Simulation summary

compound; case; method; remark; transition state energy with respect to the separated reactants [eV]
clean w-ZnO(101̄0); ligand transfer O* + BF3 → O-BF2* + F*, which hands F to a top Zn atom (originally bonded to 3 O), 1.34 nm² cell; rev-vdW-DF2//r2SCAN+rVV10; "not checked against measurements; a higher saddle may lie on the way; the saddle covers only a later part of the step"; -1.11